- InGaZnO₄ (amorphous, quench rate = 270 K/ps), Ga atom (bonded to 4 O; 3.49 Å from the defect) at an O vacancy (charge 0; the missing O was bonded to 2 In, 1 Ga and 1 Zn; nearest metals Zn at 1.8 Å, In at 1.9 Å, In at 2.7 Å, Ga at 3.3 Å and Ga at 3.5 Å): r2SCAN meta-GGA (remark: not checked against measurements; a learned potential made the glass; includes a lasting rearrangement of the glass; with the core hole its sign may differ) ΔEB(Ga 1s, initial state) with respect to the pristine-film Ga average -0.12 eV, initial-state ΔBE(Ga 1s) vs. the same atom without the defect -0.21 eV